Simulation summary

crystal  symmetry  system  method  remark  result
O vacancy near an interface of the HfO2/SiO2/Si(110) stack  -  1.0 Å into the amorphous SiO2 from interface 2, the first interface of SiO2 with HfO2, at a site bonded to 2 Hf + 1 Si  DFT (r2SCAN)  one site in one model; includes a wider rearrangement of the stack; the same calculation in HSE06 missed its lab check  effective correlation energy U (charge +1) -0.48 eV
amorphous phase of In-Ga-Zn-O with 5:1:6 cation stoichiometry  -  Zn atom (bonded to 4 O; 3.58 Å from the defect) at an O vacancy (charge +2; the missing O was bonded to 1 In, 1 Ga and 2 Zn; nearest metals Zn at 2.0 Å, Ga at 2.1 Å, In at 2.3 Å, Zn at 2.8 Å and Zn at 3.0 Å)  LAK on r²SCAN geometries  such values missed their lab check; a learned potential made the glass  quadrupole coupling C_Q of ⁶⁷Zn -8.4 MHz
InGaZnO4  P2/m  Ag on Ga's site, with its cations ordered, net spin 0 μB at charge 0 and 1 μB at charge -1  hybrid DFT (HSE06)  such values missed their lab check  relaxation energy (charge 0, from the geometry of charge -1) 0.89 eV; Huang Rhys factor (charge 0, from the geometry of charge -1) 18; effective phonon energy (charge 0, along the 0/-1 configuration coordinate) 44 meV; relaxation energy (charge -1, from the geometry of charge 0) 0.98 eV; Huang Rhys factor (charge -1, from the geometry of charge 0) 21; effective phonon energy (charge -1, along the 0/-1 configuration coordinate) 41 meV
CuAu-I Ga0.5Al0.5As  -  silicon at the arsenic position (Si_As), chemically ordered alloy  DFT (r2SCAN)  -  unpaired electrons (charge 0) 1; unpaired electrons (charge -1) 0.0; local moment on the Si atom (charge 0, in its PAW sphere) 0.05 μB
gas-phase reaction Si(nBu)(NMe2)3 → Si(NMe2)3 + nBu  -  -  PBE0-D3(BJ)  -  Si-C distance to the leaving ligand in the reactant 1.875 Å; total Wiberg-Mayer bond order to the leaving ligand 0.82; relaxed force constant of the bond that breaks 278 N/m; Bader charge on the leaving ligand in the reactant -0.71 e; electronic dissociation energy to unrelaxed fragments 415 kJ/mol
α-Al2O3  R-3c  Nb on Al's site, charge +2, atom: Al with 6 O at 1.81 to 2.06 Å, 2.8 Å from the defect  HSE06 ΔSCF on r²SCAN geometries  such values missed their lab check, which had only other elements  core-level Al 2p binding-energy shift (relative to the perfect crystal) 1.04 eV
Mo_3 on TiN(111):F, with F in all sites of the next N layer  -  most favorable stacked or standing-up configuration  r²SCAN+rVV10  an idealized termination  shortest Mo-Mo distance within the cluster 2.15 Å; shortest distance to a surface F atom 2.25 Å; net Bader charge on the cluster 0.92 e; net Hirshfeld spin moment on the cluster 1.0 μB; adhesion energy against the free cluster frozen in this shape (positive if bound) 1.38 eV
Re3B  Cmcm  -  DFT (r2SCAN)  not checked against measurements; the lattice has imaginary phonons at 295 K in one or more functionals  ballistic conductance per area (across the (111) plane) 0.912 ×10¹⁵ S/m²; ballistic conductance per area (mean over all planes) 0.804 ×10¹⁵ S/m²